First-principles data

## Ba$_{2}$CuCoN$_{2}$ (space group #14)
r2SCAN meta-GGA results
ρ$_{calc}$: 5.69 g cm⁻³
E$_{compound}$ − E$_{competing}$ phases: -3 meV atom⁻¹
atomisation energy per atom: 4.24 eV/atom

## ScRh2 (space group Fd-3m)
r2SCAN meta-GGA results
ρ$_{calc}$: 8.58 g cm⁻³
E$_{compound}$ − E$_{competing}$ phases: 55 meV atom⁻¹
atomisation energy per atom: 5.70 eV/atom
density of states at the Fermi level: 0.57 per eV per atom

## LaCu3O6 (space group Cccm)
r2SCAN meta-GGA results
ρ$_{calc}$: 5.09 g cm⁻³
E$_{compound}$ − E$_{competing}$ phases: 121 meV atom⁻¹
atomisation energy per atom: 4.60 eV/atom

## Ga$_{2}$C (space group #119)
r2SCAN meta-GGA results
ρ$_{calc}$: 4.86 g cm⁻³
E$_{compound}$ − E$_{competing}$ phases: 508 meV atom⁻¹
atomisation energy per atom: 3.92 eV/atom
density of states at the Fermi level: 0.17 per eV per atom

## RuPoBr$_{6}$ (space group #2)
r2SCAN+rVV10 results
ρ$_{calc}$: 5.23 g cm⁻³
E$_{compound}$ − E$_{competing}$ phases: 31 meV atom⁻¹
atomisation energy per atom: 2.68 eV/atom

## YPtAs (space group #194)
r2SCAN meta-GGA results
ρ$_{calc}$: 9.78 g cm⁻³
E$_{compound}$ − E$_{competing}$ phases: 18 meV atom⁻¹
atomisation energy per atom: 5.59 eV/atom
density of states at the Fermi level: 0.31 per eV per atom

## Zn$_{2}$BeO$_{3}$ (space group #9)
r2SCAN meta-GGA results
ρ$_{calc}$: 5.28 g cm⁻³
E$_{compound}$ − E$_{competing}$ phases: 49 meV atom⁻¹
atomisation energy per atom: 4.58 eV/atom

## Si$_{3}$O$_{4}$N$_{2}$H$_{2}$ (space group #121)
r2SCAN+rVV10 results
ρ$_{calc}$: 1.85 g cm⁻³
E$_{compound}$ − E$_{competing}$ phases: 29 meV atom⁻¹
atomisation energy per atom: 5.66 eV/atom

## CuZnCoFeS$_{4}$ (space group #113)
r2SCAN+rVV10 results
ρ$_{calc}$: 4.24 g cm⁻³
E$_{compound}$ − E$_{competing}$ phases: 33 meV atom⁻¹
atomisation energy per atom: 4.11 eV/atom

## Na4MoSe5 (space group R-3m)
r2SCAN meta-GGA results
ρ$_{calc}$: 4.24 g cm⁻³
E$_{compound}$ − E$_{competing}$ phases: 255 meV atom⁻¹
atomisation energy per atom: 3.00 eV/atom
density of states at the Fermi level: 0.36 per eV per atom

## ZrTi$_{2}$Nb (space group #123)
r2SCAN meta-GGA results
ρ$_{calc}$: 6.04 g cm⁻³
E$_{compound}$ − E$_{competing}$ phases: 95 meV atom⁻¹
atomisation energy per atom: 5.28 eV/atom
density of states at the Fermi level: 1.16 per eV per atom

## La$_{5}$Cu$_{4}$AgAl$_{15}$ (space group #107), NM calculation
r2SCAN meta-GGA results
ρ$_{calc}$: 4.88 g cm⁻³
atomisation energy per atom: 4.18 eV/atom
density of states at the Fermi level: 0.268 per eV per atom

## BaCaPtAs$_{2}$ (space group #59)
r2SCAN meta-GGA results
ρ$_{calc}$: 6.94 g cm⁻³
E$_{compound}$ − E$_{competing}$ phases: 52 meV atom⁻¹
atomisation energy per atom: 4.27 eV/atom
density of states at the Fermi level: 0.03 per eV per atom

## NbO2F (space group C2/c)
r2SCAN meta-GGA results
ρ$_{calc}$: 4.39 g cm⁻³
atomisation energy per atom: 6.28 eV/atom
measured: NbO2F (cubic, Pm-3m): density = 4 g/cm³ (298 K)

## Fe$_{3}$VO$_{7}$ (space group #146)
r2SCAN+U results
ρ$_{calc}$: 4.23 g cm⁻³
E$_{compound}$ − E$_{competing}$ phases: 21 meV atom⁻¹

## hafnyl nitrate (space group #148)
r2SCAN+rVV10 results
ρ$_{calc}$: 3.85 g cm⁻³
E$_{compound}$ − E$_{competing}$ phases: 39 meV atom⁻¹
atomisation energy per atom: 4.91 eV/atom